Calculated properties

* CdAuF5 in P-1, (001) plane strained biaxially by -0.75%: G0W0+BSE lowest direct exciton binding energy 4.353 eV, E_opt (first bright exciton) 5.577 eV, refractive index at λ = 589 nm from the Bethe–Salpeter equation 1.531
* AgCu in R-3m, +1.5% strain along [0001], no Poisson relaxation: r2SCAN+rVV10 computed energy band gap 0.00 eV
* InYPo2 in R-3m: PET-MAD-S 1.6 (machine-learned potential) (remark: without LO-TO splitting) maximum zone-center phonon frequency (no LO-TO splitting) 159 cm-1
* Mn4Fe2PbGa in P-4m2: SevenNet-l3i5 (machine-learned potential) (remark: not the ground state; doubtful: it relaxed to a cell whose proportions differ from the given one's by over 8%) lowest ω_opt(Γ) (< 0 if imaginary) 84.14 cm-1
* CdTiPt6 in P4/mmm: PET-OMat-S (machine-learned potential) enthalpy of formation -0.58 eV/atom
* NbSiC2 in P3m1: SevenNet-l3i5 (machine-learned potential) lowest ω_opt(Γ) (< 0 if imaginary) 39.24 cm-1
* HfZrWSe6 in P312: rev-vdW-DF2 N(E) within ~0.2 eV of EF 0.582 states/eV per atom
* MgZn3Te4 in P-43m: GGA-PBEsol bulk modulus 46 GPa
* TlZnSbBr6 in P312: LDA computed lowest direct bandgap 2.499 eV
* Pb2ZnSeTe2 in I4/mmm: HSE computed energy band gap 0.48 eV
* RhCo4Ga5 in P4/mmm, uniaxial [001] strain of -1%: HSE N(E) within ~0.2 eV of EF 0.315 states/eV per atom, spin polarization near the Fermi level -17.65 %, largest atomic spin magnetic moment 1.185 μ_B
* LaAlO in P4/nmm: r²SCAN a-axis lattice constant 3.993 Å, unit-cell edge length c 8.489 Å, D_calc 4.462 g/cc, mean nearest-neighbour (NN) spacing 2.553 Å, minimum distance from Al to its nearest neighbors 2.959 Å, distance from Al to its farthest first-shell neighbor 2.959 Å